Simulation summary

r²SCAN predicts that BiMoO4F in C2/m has a maximum phonon frequency of 980 cm-1, a maximum ω_LO(Γ) of 980 cm-1, a first moment of the normalized phonon density of states of 320 cm-1, a Debye temperature Θ_D based on the mean phonon frequency ⟨ω⟩ of 613 K, a largest phonon band gap of 309 cm-1 and a zero-point energy (ZPE) of 59.5 meV/atom.
r²SCAN predicts that the O 1s core level of Ba2CuO3 in Immm (reference: IrO2, in space group 136) has a binding energy below the valence band edge of 528.17 eV, a core-level shift of -1.83 eV, a ΔBE (initial-state contribution) of -2.52 eV and a screening contribution to the core-level shift of 0.69 eV.